DFT results

Within PBEsol, Hf5Se4 (I4/m) (remark: without LO-TO splitting) is found to have a highest Γ-point phonon frequency of 214 cm⁻¹.
Ag2AlPd2 (I4/mmm) was studied in PET-OMAD-S (machine-learned potential) (remark: without LO-TO splitting), where its highest Γ-point phonon frequency equals 323 cm⁻¹.
YAuO2 (R-3m) was studied in MACE-MPA-0 (machine-learned potential) (remark: without LO-TO splitting), where its highest Γ-point phonon frequency equals 620 cm⁻¹.
Co4NiPd (Amm2) was studied in PET-OMat-S (machine-learned potential) (remark: without LO-TO splitting), where its highest Γ-point phonon frequency equals 273 cm⁻¹.
In2ScZn (Cmcm) was studied in PET-OMat-S (machine-learned potential) (remark: without LO-TO splitting), where its highest Γ-point phonon frequency equals 204 cm⁻¹.
Within PBEsol, AsIn3NSb (Cm) (remark: without LO-TO splitting) is found to have a highest Γ-point phonon frequency of 494 cm⁻¹.
Within SevenNet-0 (machine-learned potential), AlIn2Zr3 (P4/mmm) (remark: without LO-TO splitting) is found to have a highest Γ-point phonon frequency of 276 cm⁻¹.
Within PET-MAD-S 1.6 (machine-learned potential), MgIn2Po4 (I-42m) (remark: without LO-TO splitting) is found to have a highest Γ-point phonon frequency of 236 cm⁻¹.
CrMnV4 (P4/mmm) was studied in MACE-MPA-0 (machine-learned potential) (remark: without LO-TO splitting), where its highest Γ-point phonon frequency equals 322 cm⁻¹.
Within MACE-MPA-0 (machine-learned potential), HfMoN (P4/nmm) (remark: without LO-TO splitting) is found to have a highest Γ-point phonon frequency of 602 cm⁻¹.
Within SevenNet-0 (machine-learned potential), I6MnSbTl (P312) (remark: without LO-TO splitting) is found to have a highest Γ-point phonon frequency of 130 cm⁻¹.
Within PBEsol, Ag2La2O5 (C2/m) (remark: without LO-TO splitting) is found to have a highest Γ-point phonon frequency of 566 cm⁻¹.
C2Hf3Sn2Zr (P3m1) was studied in PET-MAD-S 1.6 (machine-learned potential) (remark: without LO-TO splitting), where its highest Γ-point phonon frequency equals 566 cm⁻¹.
FeMoTi2 (P4/mmm) was studied in EAM (force field) (remark: without LO-TO splitting), where its highest Γ-point phonon frequency equals 256 cm⁻¹.
HfMo8Nb2 (C2/m) was studied in MACE-MPA-0 (machine-learned potential) (remark: without LO-TO splitting), where its highest Γ-point phonon frequency equals 253 cm⁻¹.
Within EAM (force field), Al4CoCu2 (Cm) (remark: without LO-TO splitting) is found to have a highest Γ-point phonon frequency of 308 cm⁻¹.
Within MACE-MPA-0 (machine-learned potential), Ag5Pt2 (C2/m) (remark: without LO-TO splitting) is found to have a highest Γ-point phonon frequency of 149 cm⁻¹.
Within PBEsol, CrMo8W2 (C2/m) (remark: without LO-TO splitting) is found to have a highest Γ-point phonon frequency of 265 cm⁻¹.
Within MACE-MPA-0 (machine-learned potential), CrRh (P4/mmm) (remark: without LO-TO splitting) is found to have a highest Γ-point phonon frequency of 185 cm⁻¹.
CaMgAuIn (Cmc21) was studied in PBEsol (remark: without LO-TO splitting), where its highest Γ-point phonon frequency equals 238 cm⁻¹.
Within PET-OMat-S (machine-learned potential), CrFe5Al4 (P4/mmm) (remark: without LO-TO splitting) is found to have a highest Γ-point phonon frequency of 370 cm⁻¹.
Within PBEsol, AsMnO8Y2 (I-4m2) (remark: without LO-TO splitting) is found to have a highest Γ-point phonon frequency of 865 cm⁻¹.
Within PET-OMat-S (machine-learned potential), Ti2Ru3Ga (P4/mmm) (remark: without LO-TO splitting) is found to have a highest Γ-point phonon frequency of 328 cm⁻¹.
Within rigid-ion Morse (force field), Mg2GeSiO6 (P21/c) (remark: without LO-TO splitting) is found to have a highest Γ-point phonon frequency of 932 cm⁻¹.